Sc5Pt3 (P63/mcm, No. 193); r2SCAN+rVV10; incompressibility 111 GPa
KPb4S5 (C2/m); r2SCAN+rVV10; incompressibility 50 GPa
La4Ir3Ge (Pmm2, No. 25); r2SCAN; incompressibility 86 GPa
Ti3BiTe (P4/nmm); r2SCAN; incompressibility 37 GPa
ThOS (P4/nmm, No. 129); r2SCAN; incompressibility 144 GPa; vs experiment: bulk modulus = 201 GPa
Ca3Ag2Ga9 (Immm, No. 71); r2SCAN; incompressibility 66 GPa
Al2VO5 (C2/c, No. 15); r2SCAN+U; incompressibility 233 GPa
Ti2SbO2 (I4/mmm, No. 139); r2SCAN; incompressibility 112 GPa
CdSnSbP (I212121); r2SCAN; incompressibility 51 GPa
LiNi4O5 (I4/m, No. 87); r2SCAN; incompressibility 187 GPa
CrB-type CaSi (Cmcm, No. 63); r2SCAN; incompressibility 57 GPa
Ca5Sb2Te2 (Cmce, No. 64); r2SCAN; incompressibility 38 GPa